crystal	system	functional	remark	result
amorphous Ta2O5 with 4.7 OH per nm²	surface O atom (bonded to 2 Ta, and to Al of the adsorbate; 1.9 Å below the adsorbate-free surface's top heavy atom) beside the adsorbed product of the step O-H* + AlMe2Cl → O-AlMeCl* + CH4, coverage 0.79 per nm²	r2SCAN ΔSCF on r2SCAN+rVV10 geometries	its lab check passed, but had no case like this; one small patch, and a learned potential made the glass; the surface is metastable, as it has a lower form; the product may have lower forms	O 1s binding energy (referenced to the vacuum level of the adsorbate-free surface, calibrated to one measured line) 535.25 eV; O 1s chemical shift referenced to the substrate's own O 1s line 0.02 eV; ΔBE_initial(O 1s) vs. substrate peak -0.37 eV; final-state term of ΔE_B(O 1s) relative to the substrate peak 0.39 eV
AlN (aluminum nitride)	substitutional antimony on the nitrogen site (Sb_N), spin state with total moment 0 μB for defect charge +6 and 1 μB for defect charge +5	HISS	one charge is never the lowest (negative U); an unsure charge correction; this method missed its lab check	(6+/5+) charge transition level above the VBM 1.37 eV; (6+/5+) charge transition level below the CBM 5.25 eV
gas-phase ion-pair formation e⁻ + Mg(EtCp)(NH2) → Mg(NH2)⁺ + EtCp⁻ + e⁻	-	CCSD(T)//ωB97X-D3(BJ)	not checked against measurements	0 K thermochemical threshold energy 8.93 eV
GaAs (gallium arsenide)	arsenic–beryllium defect pair (As_Ga–Be_Ga), charge 0, spin 1/2, about Cs symmetry, nucleus: Ga with 4 As at 2.45 to 2.46 Å, 14.16 Å from the atom with the most spin	HSE06 hybrid DFT	the isotropic part lacks core polarization	⁶⁹Ga principal hyperfine coupling constant (smallest in magnitude) 30.3 MHz; intermediate-magnitude principal value of the ⁶⁹Ga hyperfine tensor 31.4 MHz; principal value of A(⁶⁹Ga) with the greatest magnitude 31.8 MHz